DFT results

Q: What does r²SCAN give for the 11 O atoms (those within 4 Å of the defect) at an O vacancy (charge 0; the missing O was bonded to 1 In, 1 Ga and 2 Zn; nearest metals Ga at 1.5 Å, Zn at 1.8 Å, In at 2.3 Å, Zn at 2.6 Å and Ga at 3.4 Å) in a-InGaZnO4 model prepared by cooling at 270 K/ps (remark: not checked against measurements; a learned potential made the glass; the structure isn't a minimum in HSE06; includes a lasting rearrangement of the glass)?
A: The mean initial-state O 1s binding-energy shift (relative to the same atoms without the defect) is 0.06 eV.